Computed values

When RhLa$_{2}$Si (space group Amm2) is calculated with r²SCAN, the elastic tensor component C$_{11}$ is 84.2 GPa, the elastic tensor component C$_{12}$ is 46.7 GPa, the elastic tensor component C$_{13}$ is 51.1 GPa, the elastic tensor component C$_{22}$ is 97.4 GPa, the elastic tensor component C$_{23}$ is 73.4 GPa and the elastic tensor component C$_{33}$ is 73.3 GPa.
When AlCu$_{3}$Zr$_{2}$ (space group P6$_{3}$/mmc) is calculated with r²SCAN, the elastic tensor component C$_{11}$ is 226 GPa, the elastic tensor component C$_{12}$ is 85.1 GPa, the elastic tensor component C$_{13}$ is 76.7 GPa, the elastic tensor component C$_{33}$ is 223 GPa and the elastic tensor component C$_{44}$ is 60.3 GPa.
We ran r2SCAN+rVV10 on C3H14Cl5N (space group Cc) and found that its elastic tensor component C$_{11}$ is 17.1 GPa, its elastic tensor component C$_{12}$ is 5.8 GPa, its elastic tensor component C$_{13}$ is 5.3 GPa, its elastic tensor component C$_{22}$ is 14.4 GPa, its elastic tensor component C$_{23}$ is 6.2 GPa and its elastic tensor component C$_{33}$ is 17.3 GPa.
When Tm3Cu4Sn4 (space group C2/m) is calculated with r²SCAN, the elastic tensor component C$_{44}$ is 64.1 GPa, the elastic tensor component C$_{55}$ is 47.9 GPa, the elastic tensor component C$_{66}$ is 48.8 GPa, the elastic tensor component C$_{15}$ is 8.6 GPa, the elastic tensor component C$_{25}$ is 5.2 GPa and the elastic tensor component C$_{35}$ is -2.4 GPa.